{"formula": "hexagonal ScCo₅", "sg": "P6/mmm", "xc": "r2SCAN meta-GGA", "magnetic moment per atom [Bohr magnetons per atom]": 1.26}
{"formula": "hexagonal Ti₃Pd₁₃", "sg": "P6̄m2", "xc": "MACE-MPA-0 (machine-learned potential)", "VRH shear modulus G [GPa]": 63.48, "Young's modulus E in the Hill approximation [GPa]": 169.5, "C11 [GPa]": 279.0, "C12 [GPa]": 133.1, "C13 [GPa]": 110.1, "C33 [GPa]": 279.1}
{"formula": "tetragonal RbCdCl₂Br", "sg": "P4/mmm", "xc": "CHGNet 0.3.0 (machine-learned potential)", "average volume per atom [Å^3/atom]": 31.6}
{"formula": "rhombohedral Sc₂Y₂GaSb₅", "sg": "R3̄m", "xc": "r2SCAN meta-GGA", "average volume per atom [Å^3/atom]": 27.1}